Computed values

compound & space group & system & method & result \\
\hline
Co1 Hf1 Si1 & Pnma & - & r2SCAN meta-GGA & maximum local moment m$_{max}$ 0.80 μB; magnetisation μ$_{0M}$ 0.22 T; magnitude of the spin polarisation of the Fermi-level density of states 16 %; energy gain of the FM state over the most stable alternative spin configuration 17 meV per magnetic atom \\
As4 C16 Zr19 & C2/m & - & r2SCAN meta-GGA & mean atomic volume 14.3 Å3/atom \\
B1 Ti1 & Cmmm & (010) face & r2SCAN meta-GGA & surface energy 2.11 J m-2 \\
NaHg2GaSe4 & I-4 & - & HSE06 hybrid DFT & net spin moment 0.00 μ_B/atom \\